Computed values

At the r2SCAN+rVV10 level, NpHgCl3 (P-1, #2) shows an occupied Cl 3p band center relative to the valence band maximum of -3.72 eV.
According to r2SCAN+rVV10, AgLaSrSe3 (Pnma, #62) has an occupied Se 4p band center relative to the valence band maximum of -1.92 eV.
At the r2SCAN+rVV10 level, SrGdAuTe3 (Cmcm) shows an occupied Te 5s band center relative to the valence band maximum of -11.24 eV, a Te 5p orbital occupancy per atom of 4.8 and an occupied Te 5p band center relative to the valence band maximum of -2.67 eV.
At the r2SCAN+rVV10 level, GdRb3Br6 (C2, #5) shows an occupied Br 4p band center relative to the valence band maximum of -0.72 eV.
According to r2SCAN+rVV10, ZrRb2IBr5 (I4mm, #107) has an occupied Br 4p band center relative to the valence band maximum of -1.90 eV.
At the r2SCAN+rVV10 level, C11H17ClPd (P-1, #2) shows an occupied Cl 3p band center relative to the valence band maximum of -2.38 eV.
At the r2SCAN meta-GGA level, MnThSe3 (Cmcm) shows an occupied Se 4p band center relative to the valence band maximum of -2.72 eV.
At the r2SCAN+rVV10 level, PbK2Br6 (P21/c, #14) shows an occupied Br 4p band center relative to the valence band maximum of -0.99 eV.
At the r2SCAN+rVV10 level, NpBa2S6 (P42/nmc, #137) shows an occupied S 3p band center relative to the valence band maximum of -2.67 eV.
At the r2SCAN+rVV10 level, Cs2Sn3Sb2S10 (P21/c) shows an occupied Sb 5s band center relative to the valence band maximum of -7.84 eV, a Sb 5p orbital occupancy per atom of 2.4, a S 3p orbital occupancy per atom of 4.7 and an occupied S 3p band center relative to the valence band maximum of -1.84 eV.
At the r2SCAN meta-GGA level, GaLi3As2 (Ibam, #72) shows an occupied As 4p band center relative to the valence band maximum of -2.11 eV.
According to r2SCAN+rVV10, Rb2ThS4H2 (C2/m, #12) has an occupied H 1s band center relative to the valence band maximum of -4.46 eV, a S 3p orbital occupancy per atom of 4.8 and an occupied S 3p band center relative to the valence band maximum of -1.35 eV.
At the r2SCAN+rVV10 level, CeLi2Rb2Se4 (C2/m, #12) shows an occupied Se 4p band center relative to the valence band maximum of -1.15 eV.
At the r2SCAN+rVV10 level, NbHgKBr6 (P-31c, #163) shows an occupied Br 4p band center relative to the valence band maximum of -3.16 eV.
At the r2SCAN+rVV10 level, GaLaBa2S5 (Cmc21, #36) shows an occupied Ga 4s band center relative to the valence band maximum of -7.07 eV, a Ga 4p orbital occupancy per atom of 1.7, a S 3p orbital occupancy per atom of 5.0 and an occupied S 3p band center relative to the valence band maximum of -1.36 eV.
At the r2SCAN+U level, PuAgRbCl6 (P-31c, #163) shows an occupied Pu 5f band center relative to the valence band maximum of -2.38 eV, a Cl 3p orbital occupancy per atom of 5.4 and an occupied Cl 3p band center relative to the valence band maximum of -2.36 eV.
At the r2SCAN+U+rVV10 level, MnCdPbCl6 (P-31c, #163) shows an occupied Mn 3d band center relative to the valence band maximum of -2.75 eV, a Cl 3p orbital occupancy per atom of 5.6 and an occupied Cl 3p band center relative to the valence band maximum of -2.25 eV.
According to r2SCAN+rVV10, Rb3PaGe2Se6 (C2/m) has an occupied Ge 4s band center relative to the valence band maximum of -6.25 eV, a Ge 4p orbital occupancy per atom of 1.8, a Se 4p orbital occupancy per atom of 4.6 and an occupied Se 4p band center relative to the valence band maximum of -2.01 eV.
At the r2SCAN+rVV10 level, ThAgNaBr6 (P42nm, #102) shows an occupied Br 4p band center relative to the valence band maximum of -1.86 eV.
At the r2SCAN+rVV10 level, SnSr4Te5 (I4, #79) shows an occupied Te 5p band center relative to the valence band maximum of -1.61 eV.
According to r2SCAN+rVV10, LaCsTeCl2 (Cmcm, #63) has an occupied Te 5s band center relative to the valence band maximum of -9.30 eV, a Te 5p orbital occupancy per atom of 4.7, an occupied Te 5p band center relative to the valence band maximum of -0.81 eV, a Cl 3p orbital occupancy per atom of 5.6 and an occupied Cl 3p band center relative to the valence band maximum of -2.29 eV.
According to r2SCAN+rVV10, K3LiPu2S6 (C2/m) has an occupied S 3p band center relative to the valence band maximum of -1.84 eV.
According to r2SCAN+rVV10, RbTlIBr (P4/mmm) has an occupied I 5p band center relative to the valence band maximum of -1.41 eV, a Br 4p orbital occupancy per atom of 5.5 and an occupied Br 4p band center relative to the valence band maximum of -1.54 eV.
At the r2SCAN meta-GGA level, Cu2GeTeS2 (Imm2, #44) shows an occupied Te 5s band center relative to the valence band maximum of -12.23 eV, a Te 5p orbital occupancy per atom of 4.3, an occupied Te 5p band center relative to the valence band maximum of -3.89 eV, a S 3p orbital occupancy per atom of 4.8 and an occupied S 3p band center relative to the valence band maximum of -4.53 eV.